DFT results

Compound & System & Functional & Remark & Binding energy to the wall (positive if they attract) [eV] & Size of its energy difference between the two domains [eV] \\
\hline
Si dopant on the Hf site at the 180° (010) domain wall in orthorhombic Pca2_1 Hf$_{0.5}$Zr$_{0.5}$O$_{2}$ & with the tetragonal pattern reversed and the polar layers in register, which is locally Pbca, cations ordered in planes that alternate along c, at +1% biaxial strain across the polar axis, charge 0, defect at (0, 0, 0) of the non-polar parent's cell, one defect per 53 Å² of wall & HSE06 on r2SCAN+rVV10 geometries & not checked against measurements & -0.033 & 0.000 \\
Y_Zn at the 180° domain wall parallel to (21$\bar{3}$0) in hexagonal wurtzite ZnO & kinked IDB*, kink spacing 2½ cells, migrating by kink motion, charge state +1, one defect per 89 Å² of wall & r2SCAN on r2SCAN+rVV10 geometries & not checked against measurements; uncorrected for its images' field, which can attract the wall & 0.135 & 0.000 \\